Calculated properties

Within PBEsol on HSE06 geometries, interstitial Ir in monoclinic HfO2 (P21/c) (charge +2, spin 1/2, about Ci symmetry, nucleus: O with 4 Hf at 2.19 to 2.28 Å, 2.64 Å from the atom with the most spin, mean of 2 alike) is found to have a ¹⁷O Fermi contact term of -45.9 MHz, an anisotropic ¹⁷O hyperfine coupling constant b (A∥ = a + 2b) of -15.3 MHz and an atomic spin population (Voronoi partitioning) of 0.105 electrons.
Within r2SCAN+rVV10, the reaction O-Si(SiCl3)Cl2* + H2O + NH3 → O-Si(SiCl3)Cl(OH)* + NH3·HCl (co-reactant's ligand exchange; following O-H* + Si2Cl6 → O-Si(SiCl3)Cl2* + HCl; the grafted Si is bonded to one O of the surface; SiCl3 = trichlorosilyl) on α-cristobalite SiO2(101) with 4.9 single silanols per nm² (1.63 nm² cell) is found to have an E_HOMO − E_vac of the slab before the reaction step of -7.78 eV, an energy of the slab's lowest unoccupied state relative to the vacuum level before reaction of -1.76 eV, a Δμ_z per cell at the TS relative to the surface before reaction (z along the outward normal) of 0.09 e Å and a q_Hirshfeld(reacting Si) at the TS of 0.34 e.